DFT results

[HSE06 + transition-state theory with a kT/h prefactor] SiO2 on Si0.75Ge0.25(001) with the in-plane lattice parameter of the Si0.75Ge0.25 fixed to that of Si, Si dangling bond (backed by two Si and one Ge, a model of the Pb1 centre) near the interface, 1.0 Å into the Si0.75Ge0.25 from interface 1, total charge -1, reaction: Si-H + H in a bond of the channel → bare Si + H2 (remark: one path at one site in one model; the bonds that change differ from those named; the reactants have a lower arrangement; this method missed its lab check): log10 k_f (k_f in s⁻¹, ZPE-corrected) at 125 °C = -1.1, log10 k_f (k_f in s⁻¹, ZPE-corrected) at 400 °C = 4.9